rVV10 predicts that Sn2AsPS6 (No. 146) (remark: doubtful: the cell and its end members may not have kept one structure) has a mixing enthalpy with respect to R-3 SnPS3 and R-3 SnAsS3 of 0.225 meV/atom.